Formula; Space group; Method; Result
BiSe2; C2/m; r2SCAN+rVV10; "mean phonon frequency (Bi) 73 cm-1; mean phonon frequency (Se) 127 cm-1"
Heusler Au2ZrIn; Fm-3m; DFT-r2SCAN; "mean phonon frequency (Au) 66 cm-1; mean phonon frequency (Zr) 137 cm-1; mean phonon frequency (In) 112 cm-1"
Ir2S3; R-3c; DFT-r2SCAN; "mean phonon frequency (Ir) 156 cm-1; mean phonon frequency (S) 359 cm-1"
GeAsP; P21; r2SCAN+rVV10; "mean phonon frequency (Ge) 191 cm-1; mean phonon frequency (As) 168 cm-1; mean phonon frequency (P) 285 cm-1"